| compound | space group | case | functional | remark | result | expt. |
|---|---|---|---|---|---|---|
| MgTaRu2 | Fm-3m | neutral Mg-on-Ta antisite, 32-atom cell, from the pure elements | GGA-PBEsol | - | formation energy 2.09 eV | - |
| Sc4Ir3 | R-3m | (0001) surface, 7.3 Å film | r²SCAN | - | work function 2.79 eV | - |
| Ta3WMo8 | Immm, orthorhombic | (001) facet, 14.3 Å thick film | BLYP | doubtful: it includes the strain energy of another functional's geometry | surface energy 2.77 J/m2 | - |
| MgLa2Zn3 | P4/mmm, tetragonal | - | PET-OMat-S (machine-learned potential) | doubtful: it relaxed to a cell whose proportions differ from the given one's by over 8% | volume 24.2 Å³/atom | - |
| LiLa2NbO6 | P21/c | (010) surface, 5.8 Å film | GGA-PBEsol | - | electron affinity 1.78 eV | - |
| SrCuSF | P4/nmm | (100) surface, 5.8 Å film | r²SCAN | - | electron affinity 2.40 eV | - |
| hexagonal Pd2Si | - | - | r²SCAN+rVV10 | - | calculated band gap 0.00 eV | band gap = 0 eV (a metal, no gap) |
| SrSn2Te3 | Pmc21, orthorhombic | neutral point defect Ar_i, 24 atoms per supercell | r²SCAN | - | largest shift of a host atom 0.576 Å | - |
| LaIr2Al2 | - | (100) surface slab, approximately 8 Å thick, indexed in the ordered unit cell, with Ga on the outermost Al sites | HISS | - | density of states within about 0.2 eV of the Fermi level 0.437 states/eV per atom | - |
| O3-type NaCoO2 | - | (11-20) facet, 8.7 Å thick film | GGA-PBEsol | - | magnetic moment 0.33 μB/atom | - |
| La2Au3Zn4Ga | P-4m2, tetragonal | point defect Al_Zn (site 1 of 3), site fraction 1/16 | r²SCAN | - | density of states within about 0.4 eV of the Fermi level 0.583 states/eV per atom | - |
| V4Ru4Ni5 | I4/m, tetragonal | - | GGA-PBEsol | - | density of states within about 0.4 eV of the Fermi level 0.985 states/eV per atom; shear modulus (Hill average) 98.48 GPa; Young's modulus (Hill average) 261.2 GPa; elastic constant C11 346.2 GPa; elastic constant C12 194.8 GPa; elastic constant C13 212.3 GPa | - |